{"formula": "wurtzite aluminium nitride", "sg": "P6_3mc, #186", "case": "beryllium–silicon complex (Be_Al–Si_Al), charge +1, spin 1/2, about Cs symmetry, nucleus: N with 4 Al at 1.89 to 1.90 Å, 2.89 Å from the atom with the most spin, mean of 2 alike", "xc": "PBEsol on HSE06 geometries", "isotropic ¹⁴N hyperfine coupling a [MHz]": 2.39, "axial ¹⁴N hyperfine coupling b (A∥ = a + 2b) [MHz]": 3.06, "quadrupole coupling eQVzz/h of ¹⁴N [MHz]": 0.33, "net spin on the atom (in its Voronoi cell) [electrons]": 0.057}